SrAu2GeS2Se2 [P21212], P21212 order with 54% unlike pairs; PBEsol (remark: doubtful: the cells may differ in a second way, such as a distortion that only some of them made, so their differences needn't come from the stated change); energy per atom referenced to the C2 atomic arrangement: -2.926 meV/atom